First-principles data

r2SCAN on HSE06 geometries run on rutile SnO2 in P42/mnm, Ga on Sn's site next to interstitial H, charge +1, spin 1/2, about C1 symmetry, nucleus: Sn with 6 O at 2.00 to 2.18 Å, 2.18 Å from the atom with the most spin (remark: the isotropic part lacks core polarization) finished: isotropic ¹¹⁹Sn hyperfine coupling constant A_iso = 129 MHz, A_dip(¹¹⁹Sn) (A∥ = A_iso + 2A_dip) = 4.60 MHz